r2SCAN predicts that SrCaNI [P-3m1, No. 164] has a mean atomic volume of 25 Å3/atom. SevenNet-0 (machine-learned potential) gives Mg2Sc3TiC2Sn2 [Fmmm] an incompressibility of 110 GPa.